Calculated properties

Calculations on Ga2PtY in Cmcm with r²SCAN yield a resistivity times mean free path along worst axis of 20.8 ×10⁻¹⁶ Ω m².